Computed values

* gaseous ZrF4(PMe3), name: tetrafluoro(trimethylphosphine)zirconium: ωB97M-V//ωB97X-D3(BJ) (remark: not checked against measurements; the ion is at best metastable; a dipole-bound anion wouldn't show in this basis) adiabatic electron affinity -0.01 eV
* gaseous W(CO)2(NO), name: dicarbonyl(nitrosyl)tungsten: PBE0-D3(BJ)//ωB97X-D3(BJ) (remark: not checked against measurements; a ground state's spin is unsure) adiabatic electron affinity 1.89 eV, anion vertical detachment energy 2.26 eV
* gaseous FeCpEt(CO), name: carbonyl(cyclopentadienyl)(ethyl)iron: B2GP-PLYP-D3(BJ)//ωB97X-D3(BJ) (remark: not checked against measurements; the double hybrid and the other functionals disagree; a ground state's spin is unsure; spin-contaminated) adiabatic electron affinity (the anion is rearranged) 0.09 eV
* gaseous RuF5, name: ruthenium pentafluoride: PBE0-D3(BJ)//ωB97X-D3(BJ) (remark: not checked against measurements; a ground state's spin is unsure) adiabatic electron affinity 4.55 eV, anion vertical detachment energy 5.26 eV
* gaseous SiMe3I, name: iodotrimethylsilane: B2GP-PLYP-D3(BJ)//ωB97X-D3(BJ) (remark: not checked against measurements; the ion is at best metastable; a dipole-bound anion wouldn't show in this basis) adiabatic electron affinity (the anion is in loosely held pieces) -0.23 eV
* gaseous CH2ClCHCl: ωB97M-V//ωB97X-D3(BJ) (remark: not checked against measurements) adiabatic electron affinity (the anion is in loosely held pieces) 3.11 eV
* gaseous Y(EtCp)3, name: tris(ethylcyclopentadienyl)yttrium: r2SCAN-D4//ωB97X-D3(BJ) (remark: not checked against measurements; more diffuse functions might bind the anion more) adiabatic electron affinity 0.44 eV, anion vertical detachment energy 0.37 eV
* gaseous B(allyl)Me2, name: (allyl)dimethylborane: PBE0-D3(BJ)//ωB97X-D3(BJ) (remark: not checked against measurements; the ion is at best metastable) adiabatic electron affinity -0.52 eV, anion vertical detachment energy 1.37 eV
* gaseous IrCl, name: iridium monochloride: r2SCAN-D4//ωB97X-D3(BJ) (remark: not checked against measurements; includes a large, rough spin-orbit shift; a ground state's spin is unsure) adiabatic electron affinity 1.94 eV, anion vertical detachment energy 2.22 eV
* gaseous La(SiH3)Cl, name: chloro(silyl)lanthanum: ωB97M-V//ωB97X-D3(BJ) (remark: not checked against measurements) adiabatic electron affinity 1.33 eV
* gaseous TiCl(OH)2, name: chlorodihydroxotitanium: r2SCAN-D4//ωB97X-D3(BJ) (remark: not checked against measurements; a ground state's spin is unsure) adiabatic electron affinity 0.55 eV, anion vertical detachment energy 1.11 eV
* gaseous AlHMeCl, name: chlorohydrido(methyl)aluminium: B2GP-PLYP-D3(BJ)//ωB97X-D3(BJ) (remark: not checked against measurements) adiabatic electron affinity 0.39 eV, anion vertical detachment energy 1.32 eV
* gaseous TeF, name: tellurium monofluoride: ωB97M-V//ωB97X-D3(BJ) adiabatic electron affinity 2.11 eV
* gaseous CH3CHNNNCH(CH3)2: ωB97M-V//ωB97X-D3(BJ) (remark: not checked against measurements) adiabatic electron affinity 0.13 eV
* gaseous V(NH2)2, name: diamidovanadium: CCSD(T)//ωB97X-D3(BJ) (remark: not checked against measurements; a ground state's spin is unsure; the ion may have a lower form) adiabatic electron affinity 0.30 eV, anion vertical detachment energy 0.72 eV
* gaseous NiO, name: nickel monoxide: B2GP-PLYP-D3(BJ)//ωB97X-D3(BJ) (remark: not checked against measurements; spin-contaminated; a ground state's spin is unsure) adiabatic electron affinity 1.97 eV
* gaseous WF4(OSiMe3), name: tetrafluoro(trimethylsiloxo)tungsten: ωB97M-V//ωB97X-D3(BJ) (remark: not checked against measurements; a ground state's spin is unsure) adiabatic electron affinity 1.81 eV
* gaseous Ta(SH)4, name: tetrakis(sulfanyl)tantalum: PBE0-D3(BJ)//ωB97X-D3(BJ) (remark: not checked against measurements; a ground state's spin is unsure) adiabatic electron affinity 1.38 eV, anion vertical detachment energy 1.72 eV
* gaseous GaMe2(NHtBu), name: (tert-butylamido)dimethylgallium: PBE0-D3(BJ)//ωB97X-D3(BJ) (remark: not checked against measurements; the ion is at best metastable) adiabatic electron affinity -0.18 eV, anion vertical detachment energy 0.65 eV
* gaseous SnMe3(OH), name: hydroxotrimethyltin: CCSD(T)//ωB97X-D3(BJ) (remark: not checked against measurements; the ion is at best metastable) adiabatic electron affinity -0.38 eV, anion vertical detachment energy 1.02 eV
* gaseous SiH2(C2H4), name: (ethylene)dihydridosilicon: PBE0-D3(BJ)//ωB97X-D3(BJ) (remark: not checked against measurements; the ion is at best metastable) adiabatic electron affinity (the anion is rearranged) -0.41 eV, anion vertical detachment energy (the anion is rearranged) 1.23 eV
* gaseous FeI2(CO)3, name: tricarbonyldiiodoiron: B2GP-PLYP-D3(BJ)//ωB97X-D3(BJ) (remark: not checked against measurements; a ground state's spin is unsure) adiabatic electron affinity 4.15 eV
* gaseous AlMe2(O2CH), name: (formato)dimethylaluminium: r2SCAN-D4//ωB97X-D3(BJ) (remark: not checked against measurements; the ion is at best metastable) adiabatic electron affinity -0.03 eV, anion vertical detachment energy 1.35 eV
* gaseous Cu(acac)(NCMe), name: (acetonitrile)(acetylacetonato)copper: ωB97M-V//ωB97X-D3(BJ) (remark: not checked against measurements; the ion is at best metastable; a dipole-bound anion wouldn't show in this basis) adiabatic electron affinity -0.06 eV
* gaseous SnMe2(GeH3), name: (germyl)dimethyltin: ωB97M-V//ωB97X-D3(BJ) (remark: not checked against measurements) adiabatic electron affinity 2.02 eV
* gaseous Hf(OH), name: hydroxohafnium: PBE0-D3(BJ)//ωB97X-D3(BJ) (remark: not checked against measurements; more diffuse functions might bind the anion more; the ion is at best metastable) adiabatic electron affinity 0.08 eV
* gaseous ZrF4(NH3), name: amminetetrafluorozirconium: B2GP-PLYP-D3(BJ)//ωB97X-D3(BJ) (remark: not checked against measurements; the ion is at best metastable; a dipole-bound anion wouldn't show in this basis) adiabatic electron affinity -0.09 eV
* gaseous TiOF, name: fluorooxotitanium: CCSD(T)//ωB97X-D3(BJ) (remark: not checked against measurements; a ground state's spin is unsure) adiabatic electron affinity 1.44 eV, anion vertical detachment energy 1.44 eV
* gaseous TeH(SiMe3), name: hydrido(trimethylsilyl)tellurium: PBE0-D3(BJ)//ωB97X-D3(BJ) (remark: not checked against measurements; the ion is at best metastable) adiabatic electron affinity -0.17 eV, anion vertical detachment energy 1.42 eV
* gaseous Si(SiH3)F3, name: trifluoro(silyl)silane: r2SCAN-D4//ωB97X-D3(BJ) (remark: not checked against measurements; the ion is at best metastable) adiabatic electron affinity 0.14 eV, anion vertical detachment energy 1.55 eV
* gaseous Ge(NHMe), name: (methylamido)germanium: ωB97M-V//ωB97X-D3(BJ) (remark: not checked against measurements; a ground state's spin is unsure) adiabatic electron affinity 0.17 eV
* gaseous SiH2F, name: fluorosilyl radical: r2SCAN-D4//ωB97X-D3(BJ) (remark: this method's mean absolute error is over its lab check's limit) adiabatic electron affinity 1.31 eV